Simulation summary

hexagonal Sc$_{3}$FeGa$_{3}$Sn$_{2}$ in P$\bar{6}$2m was studied in DFT (LDA), where its theoretical bandgap energy equals 0.00 eV.
The (11$\bar{2}$0) surface of hexagonal Ru$_{3}$Ni in P$\bar{6}$m2 (thickness t = 4.0 Å) was studied in hybrid DFT (HSE06), where its theoretical bandgap energy equals 0.00 eV.